DFT results

## MoCu (Pmmn)
GGA-PBEsol results
resistivity times mean free path, ρλ (in the basal plane): 9.502 10⁻¹⁶ Ω m²
resistivity times mean free path, ρλ (along c): 13.08 10⁻¹⁶ Ω m²

## LaY<sub>2</sub>Cu (P4/mmm)
r²SCAN results
resistivity times mean free path, ρλ (in the basal plane): 9.878 10⁻¹⁶ Ω m²
resistivity times mean free path, ρλ (along c): 24.39 10⁻¹⁶ Ω m²

## LaNiSn (P4/nmm)
GGA-PBEsol results
resistivity times mean free path, ρλ (in the basal plane): 12.56 10⁻¹⁶ Ω m²
resistivity times mean free path, ρλ (along c): 19.52 10⁻¹⁶ Ω m²
Poisson's ratio (Hill average): 0.401

## MgYPdAg (R3m), at the lattice parameters of MgLaPdAg
GGA-PBEsol results
resistivity times mean free path, ρλ (in the basal plane): 10.16 10⁻¹⁶ Ω m²
resistivity times mean free path, ρλ (along c): 23.01 10⁻¹⁶ Ω m²

## Au2SnSb (R3m)
r²SCAN results
resistivity times mean free path, ρλ (in the basal plane): 10.81 10⁻¹⁶ Ω m²
resistivity times mean free path, ρλ (along c): 8.647 10⁻¹⁶ Ω m²

## Ti2N (R-3m)
SOGGA results
resistivity times mean free path, ρλ (in the basal plane): 10.11 10⁻¹⁶ Ω m²
resistivity times mean free path, ρλ (along c): 7.324 10⁻¹⁶ Ω m²

## Ba2Li (I4/mcm)
GGA-PBEsol results
resistivity times mean free path, ρλ (in the basal plane): 24.78 10⁻¹⁶ Ω m²
resistivity times mean free path, ρλ (along c): 27.22 10⁻¹⁶ Ω m²
Poisson's ratio (Hill average): 0.270
longitudinal speed of sound in a polycrystal: 2.255 km/s
transverse speed of sound in a polycrystal: 1.266 km/s
elastic Debye temperature: 116.1 K

## TaIrAl (I4mm)
SOGGA results
resistivity times mean free path, ρλ (in the basal plane): 11.83 10⁻¹⁶ Ω m²
resistivity times mean free path, ρλ (along c): 10.06 10⁻¹⁶ Ω m²

## MoRu<sub>2</sub>Ni (P-6m2), at 6 GPa
GGA-PBEsol results
resistivity times mean free path, ρλ (in the basal plane): 5.313 10⁻¹⁶ Ω m²
resistivity times mean free path, ρλ (along c): 6.155 10⁻¹⁶ Ω m²

## ScZrS (P4/nmm)
GGA-PBEsol results
resistivity times mean free path, ρλ (in the basal plane): 11.83 10⁻¹⁶ Ω m²
resistivity times mean free path, ρλ (along c): 41.85 10⁻¹⁶ Ω m²
Poisson's ratio (Hill average): 0.285
longitudinal speed of sound in a polycrystal: 5.468 km/s
transverse speed of sound in a polycrystal: 3.000 km/s
elastic Debye temperature: 369.6 K

## TiHfIr2 (P4/mmm), on the lattice of ScHfIr2
r²SCAN results
resistivity times mean free path, ρλ (in the basal plane): 14.53 10⁻¹⁶ Ω m²
resistivity times mean free path, ρλ (along c): 9.551 10⁻¹⁶ Ω m²

## TiRuGe (P-6m2)
LDA results
resistivity times mean free path, ρλ (in the basal plane): 9.121 10⁻¹⁶ Ω m²
resistivity times mean free path, ρλ (along c): 7.630 10⁻¹⁶ Ω m²

## fcc Ca (Fm-3m), +3% uniaxial strain along [111], other dimensions held
r²SCAN results
resistivity times mean free path, ρλ (in the basal plane): 12.38 10⁻¹⁶ Ω m²
resistivity times mean free path, ρλ (along c): 14.11 10⁻¹⁶ Ω m²
energy relative to the unstrained cell: 4.310 meV/atom
uniaxial stress, positive in tension: 1.119 GPa

## TiCuAl<sub>2</sub> (R3m)
GGA-PBEsol results
resistivity times mean free path, ρλ (in the basal plane): 13.25 10⁻¹⁶ Ω m²
resistivity times mean free path, ρλ (along c): 71.46 10⁻¹⁶ Ω m²
Poisson's ratio (Hill average): 0.297
longitudinal speed of sound in a polycrystal: 6.354 km/s
transverse speed of sound in a polycrystal: 3.412 km/s
elastic Debye temperature: 463.1 K

## AuRh<sub>3</sub> (P-6m2)
r²SCAN results
resistivity times mean free path, ρλ (in the basal plane): 5.040 10⁻¹⁶ Ω m²
resistivity times mean free path, ρλ (along c): 6.359 10⁻¹⁶ Ω m²

## TaNb2Al (P4/mmm)
GGA-PBEsol results
resistivity times mean free path, ρλ (in the basal plane): 14.34 10⁻¹⁶ Ω m²
resistivity times mean free path, ρλ (along c): 10.65 10⁻¹⁶ Ω m²
Poisson's ratio (Hill average): 0.319
longitudinal speed of sound in a polycrystal: 5.319 km/s
transverse speed of sound in a polycrystal: 2.743 km/s
elastic Debye temperature: 355.2 K